Computed values

formula & symmetry & system & theory & remark & result \\
\hline
the reaction SiH3Cl* → SiH3* + Cl* on Ni/Si-terminated NiSi(111) precovered with 6.9 Cl per nm² & - & 1.16 nm² cell & harmonic transition-state theory on rev-vdW-DF2 & this method missed its lab check on clean surfaces' barriers; the layer rearranges into a higher form than its reference, and a lower one may exist; the surface itself rearranges; DFT didn't follow the whole path & log10 of the backward rate constant in site⁻¹ s⁻¹ at 300 °C and unit coverages -1.9 \\
titanium disilicide & P6$_{2}$22 & C40 phase, under uniaxial tensile stress along [0001] & r²SCAN & this method missed its lab check; in r2SCAN an instability sets in before the peak & ideal tensile strength (first maximum of the true stress) 35.5 GPa; normalised ideal strength σ$_{id}$/E 0.087 \\
reaction Ru(PhEt)(chd)* → Ru(PhEt)* + chd* on Ru(0001) precovered with 0.6 PhEt per nm² & - & 1.59 nm² cell, PhEt: ethylbenzene, chd: 1,3-cyclohexadiene & r2SCAN+rVV10//rev-vdW-DF2 & the same calculation in rev-vdW-DF2 missed its lab check on clean surfaces' barriers; the barrier may be too high, as the path starts above the reactants' lowest state; the clean surface's value is doubtful; further bonds break past the saddle; it binds differently on the clean surface & change in apparent activation energy relative to the clean surface, both measured from the gas phase 2.74 eV \\
amorphous phase of In-Ga-Zn-O with 2:1:3 cation stoichiometry & - & O atom (of a hydroxyl; neighbours Zn at 2.01 Å (which has 5 O), Zn at 2.01 Å (4 O), Zn at 2.02 Å (4 O); H at 0.971 Å; 0.97 Å from the defect) at interstitial H (charge +1; as a hydroxyl; nearest metals Zn at 2.2 Å, Zn at 2.4 Å, Zn at 2.4 Å, Zn at 2.5 Å and Zn at 3.2 Å) & r2SCAN with a full core hole & such values missed their lab check; a learned potential made the glass; includes a lasting rearrangement of the glass & defect-induced shift of the same atom's O K-edge onset 1.58 eV; E$_{centroid}$(with defect) − E$_{centroid}$(without defect) for the same atom's O K-edge absorption 0.81 eV \\